1. Mg2ZnS3 in Cc, (001) face, terminated by S over Mg2Zn and, on the other side, terminated by 2 S over Mg2Zn: r2SCAN mean surface energy 1.11 J/m², mean tensile surface stress averaged over directions -0.2 N/m
2. Ba2SrCaSe4 in P2/m, (10-1) face, terminated by BaCaSe2 over Se and, on the other side, terminated by Se over BaSr: r2SCAN+rVV10 mean surface energy 0.47 J/m², mean tensile surface stress averaged over directions 0.8 N/m
3. Sr5In3 in I4/mcm, (101) face, terminated by Sr over Sr and In and, on the other side, terminated by Sr over In: r2SCAN mean surface energy 0.59 J/m², mean tensile surface stress averaged over directions 0.3 N/m
4. Cu3In3SiSe8 in P-4, (102) face, terminated by In2Se3 over Cu and, on the other side, terminated by InSe2 over CuSiSe: r2SCAN+rVV10 mean surface energy 0.66 J/m², mean tensile surface stress averaged over directions 0.3 N/m
5. Y2Ru2Si2C in C2/m, (100) face, terminated by C over Y and, on the other side, terminated by Y over Si: r2SCAN mean surface energy 1.93 J/m², mean tensile surface stress averaged over directions 1.3 N/m
6. Cu2HgGeSe2S2 in C2, (110) face, terminated by half a layer of Hg over Se and, on the other side, terminated by half a layer of Hg over S: r2SCAN mean surface energy 0.41 J/m², mean tensile surface stress averaged over directions -0.2 N/m
7. Ag2ZnSnTe3S in Cm, (001) face, terminated by half a layer of Ag over 2 Te and, on the other side, terminated by half a layer of Ag over Te: r2SCAN+rVV10 mean surface energy 0.40 J/m², mean tensile surface stress averaged over directions -0.1 N/m
8. Ca2PdAuAl4 in Amm2, (001) face, terminated by Ca over 2 Al and Pd and, on the other side, terminated by Ca over 2 Al and Au: r2SCAN mean surface energy 0.90 J/m², mean tensile surface stress averaged over directions 0.2 N/m
9. Hf2Co3Si4 in Pbcn, (001) face, terminated by half a layer of Hf over Si: r2SCAN mean surface energy 2.31 J/m², mean tensile surface stress averaged over directions 1.0 N/m
10. Sc2PdCu in P4/mmm, (001) face, terminated by Sc over Cu and, on the other side, terminated by Pd over Sc: r2SCAN mean surface energy 1.63 J/m², mean tensile surface stress averaged over directions 0.8 N/m
11. Fe2TiGa in Fm-3m, (100) face, terminated by TiGa over 2 Fe and, on the other side, terminated by 2 Fe over TiGa: r2SCAN mean surface energy 1.93 J/m², mean tensile surface stress averaged over directions 2.7 N/m
12. Y3MnB7 in Cmcm, (010) face, terminated by 2 B over 2 Y and, on the other side, terminated by 2 B over Y: r2SCAN mean surface energy 1.85 J/m², mean tensile surface stress averaged over directions 3.4 N/m